Compound; Space group; System; Method; Isotropic ¹³C hyperfine coupling constant [MHz]; b(¹³C) (where A∥ = a + 2b) [MHz]; Integrated spin magnetization in the atom's Voronoi volume [electrons]; Local s-channel spin population (PAW-sphere projection) [electrons]; l = 1 component of the spin population in the atom's PAW sphere [electrons]
4H-SiC; P63mc, #186; point defect Zn_Si, 4H polytype, charge -1, spin 1/2, on the hexagonal site of Si, about Cs symmetry, nucleus: C with 4 Si at 1.88 to 1.90 Å, 5.99 Å from the atom with the most spin, mean of 2 alike; hybrid DFT (HSE06); 3.84; 2.64; 0.022; 0.001; 0.014